Computed values

uncovered monoclinic ZrO₂ (-111), ligand transfer O* + COF2 → O-COF* + F*, which hands F to a top Zr atom (originally bonded to 6 O), surface unit cell of 1.33 nm² by ωB97M-V//r2SCAN+rVV10 (remark: not checked against measurements; a higher saddle may lie on the way; a lower path may exist; the ligand ends on another atom; the saddle covers only a later part of the step; the saddle covers only part of the step) → reverse reaction barrier 1.28 eV
Si DB backed by three C atoms near the 4H-SiC(11-20)/SiO₂ interface, 0.8 Å into the 4H-SiC from interface 1, total charge 0, reaction: Si-H + H′2 → Si-H′ + HH′ by HISS (remark: one path at one site in one model; an end point may not be fully relaxed; the products have a lower arrangement; the same calculation in HSE06 missed its lab check) → E_a,rev 2.68 eV, energy of reaction (final minus initial state) 0.10 eV